Simulation summary

Task: estimate the PBEsol result for a monoclinic TiW4(110) slab (C2/m) (8.4 Å film).
Answer: average DOS within approximately ±0.2 eV of the Fermi level 0.838 states/eV per atom

Q: What does r2SCAN give for an orthorhombic MoNbW(010) slab (Fmm2) (9.0 Å film)?
A: The calculated energy gap is 0.0 eV.